{"compound": "Be5Zr", "space_group": "P6/mmm, hexagonal", "system": "B(i)^{0} center, supercell size: 54 atoms, chemical potential limit: Zr-rich", "method": "DFT (PBE)", "formation energy [eV]": 2.23}
{"compound": "Al5P2As3", "space_group": "R3m, rhombohedral", "system": "V(P)^{0} center (site 1 of 2), 40-atom cell, μi = μi(pure element)", "method": "SevenNet-0+D3(BJ) (machine-learned potential)", "formation energy [eV]": 3.74}
{"compound": "ScGa2Al3N6", "space_group": "Cm, monoclinic", "system": "V(N)^{0} center (site 3 of 6), 36-atom cell, μi = μi(pure element)", "method": "DFT-LDA", "remark": "doubtful: it includes the strain energy of another functional's geometry", "formation energy [eV]": 5.52}
{"compound": "Sn2GeSi5", "space_group": "Cmm2, orthorhombic", "system": "Ge(Sn)^{0} center, 32-atom cell, μi = μi(pure element)", "method": "MACE-MPA-0 (machine-learned potential)", "formation energy [eV]": -0.23}
{"compound": "In2AlAs2Sb", "space_group": "P3m1, trigonal", "system": "V(In)^{0} center (next to 4 As), 24-atom cell, μi = μi(pure element)", "method": "DFT (PBEsol)", "remark": "doubtful", "formation energy [eV]": 2.55}
{"compound": "W3MoS8", "space_group": "Pmm2, orthorhombic", "system": "V(S)^{0} center (site 3 of 4), 24-atom cell, μi = μi(pure element)", "method": "MACE-MPA-0+D3(BJ) (machine-learned potential)", "formation energy [eV]": 3.33}
{"compound": "IrPd2NiGe2", "space_group": "P21/m, monoclinic", "system": "Pd(Ge)^{0} center (next to 3 Ir, 1 Ni and 5 Pd), 24-atom cell, μi = μi(pure element)", "method": "DFT (r2SCAN)", "remark": "doubtful: it includes the strain energy of another functional's geometry", "formation energy [eV]": 2.22}
{"compound": "W2ReO9", "space_group": "Cmmm, orthorhombic", "system": "V(O)^{0} center (site 3 of 4), 24-atom cell, μi = μi(pure element)", "method": "rSCAN", "remark": "doubtful: it includes the strain energy of another functional's geometry", "formation energy [eV]": 4.34}
{"compound": "Sn2SSe2Te", "space_group": "P3m1, trigonal", "system": "V(S)^{0} center, 24-atom cell, μi = μi(pure element)", "method": "PBE+D3(BJ)", "formation energy [eV]": 0.91}
{"compound": "Ba2ZrSnO6", "space_group": "Fm-3m", "system": "neutral Sn vacancy, 40-atom cell, from the pure elements", "method": "DFT (r2SCAN)", "formation energy [eV]": 12.01}
{"compound": "2H-SiC", "space_group": "P63mc", "system": "neutral C vacancy, 36-atom cell, C-rich", "method": "DFT (PBEsol)", "remark": "doubtful: it includes the strain energy of another functional's geometry", "formation energy [eV]": 4.58}
{"compound": "In3GaPAs3", "space_group": "Pm, monoclinic", "system": "Ga(As)^{0} center (site 3 of 3), 32-atom cell, μi = μi(pure element)", "method": "DFT (PBE)", "formation energy [eV]": 1.78}